Calculated properties

(110)-oriented Hf<sub>2</sub>Zn<sub>2</sub>Ga surface [Cmmm, no. 65], 12.0 Å thin film | HSE12+SOC | density of states within about 0.2 eV of the Fermi level 0.538 states/eV per atom
CaLaZnIn, (110)-oriented slab, approx. thickness 8 Å, Sr instead of the outermost Ca | hybrid DFT (HSE06) | density of states within about 0.2 eV of the Fermi level 0.456 states/eV per atom
(110)-oriented Au<sub>2</sub>Cu<sub>3</sub> surface [I4/mmm, no. 139], 8.6 Å thin film | DFT (PBEsol) | density of states within about 0.2 eV of the Fermi level 0.322 states/eV per atom
Ta<sub>2</sub>Se [P4/nmm, no. 129], free-standing 2D crystal, 3-layer stack | rMS-RPBEl | density of states within about 0.2 eV of the Fermi level 0.649 states/eV per atom
(101)-oriented Ti<sub>5</sub>Te<sub>4</sub> surface [I4/m, no. 87], 6.9 Å thin film | DFT (LDA) | density of states within about 0.2 eV of the Fermi level 1.131 states/eV per atom
(110)-oriented Ni<sub>5</sub>Cu surface [P4/mmm, no. 123], 3.5 Å thin film | hybrid DFT (HSE06) (remark: doubtful: the cells may be in different spin or electronic states, so their differences needn't come from the stated change) | density of states within about 0.2 eV of the Fermi level 0.239 states/eV per atom | spin polarisation near the Fermi level 0.76 % | largest spin moment on one atom 0.996 μB
(010)-oriented Ti<sub>4</sub>TaRu surface [C2/m, no. 12], 4.5 Å thin film | r²SCAN+D3(BJ)+SOC | density of states within about 0.2 eV of the Fermi level 1.463 states/eV per atom
Ti2TaCu6 [P6/mmm], (10-10) surface, 12.6 Å film | hybrid DFT (HSE06) | density of states within about 0.2 eV of the Fermi level 0.637 states/eV per atom
(010)-oriented PtPd<sub>5</sub> surface [C2/m, no. 12], 8.2 Å thin film | DFT (r2SCAN) | density of states within about 0.2 eV of the Fermi level 2.089 states/eV per atom
(311)-oriented γ′-TaCo<sub>3</sub> surface, 6.5 Å thin film | DFT (r2SCAN) | density of states within about 0.2 eV of the Fermi level 0.738 states/eV per atom | spin polarisation near the Fermi level -63.42 % | largest spin moment on one atom 1.769 μB
YRhAu2 [I4/mmm], (100) surface, 8.0 Å film | mTASK | density of states within about 0.2 eV of the Fermi level 0.475 states/eV per atom
Au3Ag2 [P4/m], (110) surface, 9.0 Å film | hybrid DFT (HSE06) (remark: doubtful) | density of states within about 0.2 eV of the Fermi level 0.278 states/eV per atom
CsCl-type FeSi | DFT (r2SCAN) | density of states within about 0.2 eV of the Fermi level 0.316 states/eV per atom | mean Fermi velocity 1.737 10⁵ m/s
Cs3PtO4 [I4/mmm], (100) surface, 6.7 Å film | hybrid DFT (HSE06) (remark: doubtful: the cells may be in different spin or electronic states, so their differences needn't come from the stated change) | density of states within about 0.2 eV of the Fermi level 0.616 states/eV per atom
LaY4Al2, (11-20) film, about 8 Å thick (on the ordered crystal's own axes), with Ga for the outermost Al | DFT (PBEsol) | density of states within about 0.2 eV of the Fermi level 1.269 states/eV per atom
(11-20)-oriented BaMoSbO<sub>6</sub> surface [P312, no. 149], 8.1 Å thin film | DFT (r2SCAN) | density of states within about 0.2 eV of the Fermi level 0.216 states/eV per atom
(10-10)-oriented Mg<sub>3</sub>Y<sub>3</sub>PtSi<sub>2</sub> surface [P-62m, no. 189], 18.6 Å thin film | r²SCAN+SOC | density of states within about 0.2 eV of the Fermi level 0.372 states/eV per atom
VOF [P41212], (001) surface, 4.6 Å film | WC | density of states within about 0.2 eV of the Fermi level 0.575 states/eV per atom | spin polarisation near the Fermi level 100 % | largest spin moment on one atom 1.896 μB
(100)-oriented Ta<sub>3</sub>NbP<sub>4</sub> surface [Imm2, no. 44], 8.2 Å thin film | hybrid DFT (HSE06) | density of states within about 0.2 eV of the Fermi level 0.202 states/eV per atom
WNi2 [Immm], (110) surface, 10.6 Å film | hybrid DFT (HSE06) | density of states within about 0.2 eV of the Fermi level 0.447 states/eV per atom
LaCoPdSb<sub>2</sub> [P4/nmm, no. 129] | DFT (PBEsol) | density of states within about 0.2 eV of the Fermi level 0.492 states/eV per atom | shear modulus (Hill average) 44.40 GPa | Young's modulus (Hill average) 118.2 GPa | elastic constant C11 181.1 GPa | elastic constant C12 70.44 GPa | elastic constant C13 91.43 GPa
(111)-oriented RhIn<sub>2</sub> surface [Fm-3m, no. 225], 10.9 Å thin film | hybrid DFT (HSE06) (remark: doubtful) | density of states within about 0.2 eV of the Fermi level 0.450 states/eV per atom
MgSn<sub>5</sub> [P-62m, no. 189] | BEEF-vdW | density of states within about 0.2 eV of the Fermi level 0.520 states/eV per atom
Ta4ZnGaC2 [P-6m2], (11-20) surface, 7.7 Å film | r²SCAN+SOC | density of states within about 0.2 eV of the Fermi level 0.452 states/eV per atom